## bond scission of adsorbed PF2 that gives PF* and F* on rhodium (100)
rev-vdW-DF2 results
F-P distance in the transition state (breaking bond): 2.14 Å
magnitude of the transition state's imaginary frequency (rigid slab): 175 cm-1
net Bader charge on the adsorbate in the transition state: -0.30 e
zero-point correction to the forward barrier: -0.02 eV